Computed values

Formula; Symmetry; Case; lab value; Theory; Remark; Calculated band gap [eV]
YNi2Zn; Pmma; -; -; DFT-HSE06; -; 0.00
Zr2Se; P63/mmc; -; -; DFT-PBEsol; -; 0.00
B2 LuCd(110) surface; -; 15.3 Å thick film; -; DFT-HSE06; -; 0.00
Hf4MoWSi4; P4/m; -; -; DFT (LDA); -; 0.00
TiRuRhZn; F-43m; -; -; DFT-PBEsol; -; 0.00
Cs2GeF2Cl4; I4/mmm; (100) surface, 14.0 Å film; -; DFT-HSE06; -; 4.71
ScBi3O6; P21/c; -; -; DFT-HSE06; -; 3.37
HfZrMoZn; F-43m; -; -; v2-sregTM; -; 0.00
Hg2SeTe; P-4m2; (100) surface, 11.2 Å film; -; DFT-r2SCAN; -; 0.49
W2Mo2STe7; Cm; -; -; M05; -; 1.73
SrLaAu3(001) surface; Cmcm; 9.1 Å thick film; -; r2SCAN+SOC; -; 0.00
Co2PdAl3(110) surface; P4/mmm; 4.0 Å thick film; -; PBEsol+DMFT; -; 0.00
Y2V2O7(110) surface; C2/m; 16.0 Å thick film; -; HISS; doubtful: the cells may be in different spin or electronic states, so their differences needn't come from the stated change; 1.92
BaMg; P4/mmm; (110) surface, 12.2 Å film; -; DFT-HSE06; -; 0.00
LiBi(110) surface; P4/mmm; 11.8 Å thick film; bulk LiBi (α, L1_0, P4/mmm): band gap 0 eV (a metal, no gap); r2SCAN+SOC; -; 0.00
AgCuSn; F-43m; (110) surface, 4.3 Å film; -; HSE12s; -; 0.00
Fr2Se(110) surface; Fm-3m; 8.9 Å thick film; -; DFT-HSE06; -; 1.76
Ir4Pt4CuNi5; P-1; -; -; HISS; -; 0.00
In2Al2As2PSb; Cm; -; -; HISS; -; 1.18
Ga3SeS2; Cm; ultrathin sheet, 1-layer; -; HSE06+D3(BJ); -; 3.21
CsRbLa2O4(11-20) surface; P-6m2; 7.4 Å thick film; -; HSEsol; -; 2.81
BaCoSi2; Pmmn; (100) surface, 9.7 Å film; -; DFT-r2SCAN; -; 0.00
Ni3Ge; I4/mmm; (100) surface, 9.0 Å film; -; DFT-HSE06; -; 0.00
Ca2AsI; R-3m; -; -; DFT-HSE06; -; 2.28
SrInP; -; (100) thin film, ca. 7 Å thick, in the ordered crystal's own setting; -; DFT-HSE06; -; 0.00
Si4CGe3(11-20) surface; P3m1; 7.4 Å thick film; -; DFT-HSE06; -; 0.96
CdZn4S3Se2; I-4m2; -; -; DFT-HSE06; -; 2.45
Ba4In3GaBi4; P3m1; -; -; DFT-r2SCAN; -; 0.47
MnAu2Ag; I-4m2; -; -; DFT-HSE06; -; 0.00
In3Ga2As3Sb2(100) surface; Imm2; 4.3 Å thick film; -; DFT-PBEsol; -; 0.61
Sr3SSe2(11-20) surface; P-3m1; 8.7 Å thick film; -; DFT-HSE06; -; 2.85
ordered PbSe0.6Te0.4(010) surface; Immm; 12.5 Å thick film; -; DFT-PBEsol; -; 0.71